| Compound | Space group | System | Theory | Result |
|---|---|---|---|---|
| TaIrGe | F-43m | Pt substitutional on Ir (Pt_Ir), substituted fraction x = 1/8 | r2SCAN meta-GGA | lattice constant a 5.990 angstrom; average bond length at the dopant site (8 nearest neighbors) 2.620 angstrom; relative change in mean atomic volume 0.297 % |
| TiTa2NbCo8 | Cm | - | r2SCAN meta-GGA | lattice constant a 8.255 angstrom; unit-cell edge length b 4.766 angstrom; cell parameter along the c axis 8.252 angstrom |